DFT results

Within DFT (LDA), MgCN2 (space group R-3m) ((0001) plane strained biaxially by +0.75%) is found to have an energy relative to the unstrained cell of 0.406 meV/atom and a mean in-plane stress, positive in tension of 1.383 GPa.